{"compound": "NbSbP2O10", "space_group": "P4mm, No. 99", "system": "biaxial ε∥ = +1.6%, (001) plane", "method": "GGA-PBEsol", "energy relative to the unstrained cell [meV/atom]": 6.865, "mean in-plane stress, positive in tension [GPa]": 5.744}